First-principles data

[DFT-PBE] RhCo4Ni2(11-20) surface in R3m, film thickness 6.4 Å: density of electronic states g(E) within roughly 0.2 eV on either side of the Fermi level = 1.299 states/eV per atom, spin polarisation of the electronic states near the Fermi level = -59.96 %, max. atomic spin moment ms = 1.988 μB
[PW91] CoCuSi2(010) surface in Pmn21, film thickness 10.4 Å: density of electronic states g(E) within roughly 0.2 eV on either side of the Fermi level = 0.425 states/eV per atom
[DFT-PBEsol] TaNb2BiO10 in Amm2, Hf substituting for Nb (site 1 of 2), 1 in 4: M_tot per cell = 0.999 μB, max. atomic spin moment ms = 0.168 μB
[PET-OMat-S (machine-learned potential)] Zn3S2Se in P3m1: cell volume per atom = 21.3 Å^3/atom
[HSE06@PBE] W2S3Se in Cm, isolated sheet, thickness 1 layer: calculated band gap Eg = 2.37 eV
[rev-vdW-DF2] SnBiSbTe4 in R3m, isolated sheet, thickness 1 layer: calculated lowest direct bandgap = 0.313 eV
[DFT-PBE] In3AsSb2 in Imm2, (100) surface, 9.2 Å film: ionization energy = 4.68 eV
[PET-OMAD-S+D3(BJ) (machine-learned potential)] CaCd2As2(11-20) surface in P-3m1, film thickness 8.9 Å: surface energy per unit area = 1.09 J/m^2
[PBE0] Hf3TiO8 in I-42m (remark: doubtful: it includes the strain energy of another functional's geometry): alloy formation enthalpy from the P42/nmc parent compounds HfO2 and TiO2 = -31.66 meV per atom
[PET-OMat-S (machine-learned potential)] D022 tantalum trialuminide(100) surface in I4/mmm, film thickness 5.8 Å: surface energy per unit area = 1.97 J/m^2
[DFT-PBE] InGaAsBi in R3m: a = 4.460 angstrom, cell length c = 21.82 angstrom, density ρ = 6.210 g/cc, mean nearest-neighbor separation = 2.618 angstrom, minimum nearest-neighbour distance = 2.506 angstrom
[HSE06@PBE] BiNbO4 (bismuth niobate) in P2/c, (010) facet, film thickness 5.7 Å: ionization energy = 8.11 eV
[DFT (LDA)] FeTeS(010) surface in P21/c, film thickness 8.9 Å (remark: doubtful: it includes the strain energy of another functional's geometry): surface energy per unit area = 0.73 J/m^2
[rev-vdW-DF2] GeBiSbSe4 in R3m, isolated sheet, thickness 1 layer (remark: doubtful): ionization energy = 5.88 eV
[DFT-PBE] YIn2GaN4(010) surface in Cm, film thickness 5.4 Å: surface energy per unit area = 1.17 J/m^2
[DFT-PBEsol] W2MoGeSi5(010) surface in Cm, film thickness 9.1 Å: mean nearest-neighbor separation = 2.531 angstrom, film thickness t from the outermost nuclear positions = 7.331 angstrom, minimum nearest-neighbour distance = 2.480 angstrom
[DFT-PBE] perovskite potassium nickel trifluoride in Pm-3m, neutral K vacancy defect, 40-atom supercell, referenced to the pure elements: defect formation enthalpy ΔHf = 4.50 eV
[DFT-PBE] SiGeN2O(100) surface in P21, film thickness 19.3 Å: surface energy per unit area = 1.58 J/m^2
[DFT-PBE] spinel ZnCr2Se4, neutral Zn vacancy defect, 28-atom supercell, referenced to the pure elements: defect formation enthalpy ΔHf = 1.58 eV
[DFT-PBEsol] WGeSi in I4mm, Ni at the Si position, 1-in-9 replacement: a = 3.243 angstrom, cell length c = 8.067 angstrom, average distance from the dopant site to its 10 nearest neighbors = 2.633 angstrom, change in average atomic volume = -0.240 %
[DFT-PBE] TaNbC2 in P-6m2 (remark: doubtful: it includes the strain energy of another functional's geometry): heat of formation = -0.47 eV per atom
[DFT-PBEsol] ScYO3 in Cm (remark: doubtful): direction-averaged hole mass mh (harmonic mean) = 1.327 mₑ
[DFT-PBEsol] Pt2GeSi in P21: cell volume per atom = 15.5 Å^3/atom
[DFT-PBE] fcc copper(001) surface, film thickness 14.3 Å: work function φ = 4.66 eV; vs experiment: work function = 4.59 eV (fcc, single crystal, (001) face)